decomposition of chemisorbed or physisorbed CH2CH to surface-bound C2H2 and H on Hf/N-terminated HfN(100)
functional: harmonic transition-state theory on r2SCAN+rVV10//rev-vdW-DF2
remark: the same calculation in rev-vdW-DF2 missed its lab check on barriers; the program warned about an electronic state
log10 of the forward rate constant in s⁻¹ (200 °C): 4.9
log10 of the forward rate constant in s⁻¹ (300 °C): 6.3
log10 of the forward rate constant in s⁻¹ (400 °C): 7.3
log10 of the backward rate constant in s⁻¹ (300 °C, per site at unit coverages): 5.4

PSG with a 1:8 P:Si atomic ratio (modeled as Si32P4O74), reaction P-O + HCl → P-Cl + H-O of one molecule with one P-O bond, single reaction site picked for a low TS: breaking bond 1.6 Å, first shell of attacked P 4 O, first shell of leaving O 2 P, angle at leaving atom 133°
functional: PBE0-D3(BJ) on r2SCAN+rVV10 geometries
remark: not checked against measurements; the glass is a bond-switching model
energy of the molecule beside the bond before it reacts (relative to the free gas and the empty glass): -0.25 eV